Computed values

| Formula | Space group | Case | Functional | Density of states within about 0.4 eV of the Fermi energy [states/eV per atom] |
|---|---|---|---|---|
| hP12-WB2 | P63/mmc | Ta substituting for W, 1 in 16 | r2SCAN | 0.251 |